DFT results

Crystal	Space group	Case	Method	Remark	Result
CsIrS2	R3m, no. 160	-	r2SCAN	-	lowest optical phonon frequency at Γ (imaginary shown as negative) 65.00 cm⁻¹; relative permittivity ε_r (electronic contribution, averaged over directions) 8.120; polarization-averaged long-wavelength refractive index 2.849
Tl2MgF4	I4/mmm, no. 139	-	HSE06	-	theoretical direct gap E_g,dir 4.813 eV
Ba2Nb2O7	C2/m, no. 12	+3% uniaxial strain along [010], other dimensions held	LDA	-	strain energy E_s 3.647 meV/atom; σ_uniaxial (tensile > 0) 2.020 GPa
Y2Pt2Cd	C2/m, no. 12	-	PBEsol	-	density of states within about 0.4 eV of the Fermi energy 0.593 states/eV per atom; maximum zone-centre phonon frequency ω_max of the modelled cell 196.1 cm⁻¹
FeCoNiPt	Pmmm, no. 47	-	PBEsol	-	ρ 12.82 g/cm^3; average nearest-neighbor distance 2.544 Å; average distance d_avg from Ni to the 12 nearest atoms 2.565 Å; average distance d_avg from Pt to the 12 nearest atoms 2.565 Å
BaPt3Ga2	P6/mmm, no. 191	-	PBEsol	doubtful	density of states within about 0.2 eV of the Fermi energy 0.278 states/eV per atom
Zr3SSe5	P3m1, no. 156	+1% biaxial strain in the (0001) plane	LDA	-	V/N 24 Å^3/atom
TaRuFe4	F-43m, no. 216	-	HSE06	doubtful	lowest optical phonon frequency at Γ (imaginary shown as negative) 147.7 cm⁻¹